DFT results

r2SCAN+rVV10 predicts that CsPdPSe₄ (space group I4/mcm) has a total magnetic moment per atom of 0.00 Bohr magnetons per atom.
r2SCAN+rVV10 predicts that ordered TlI₀.₂₅Br₀.₇₅ (space group Im3̄m) has a static k value of 52.2.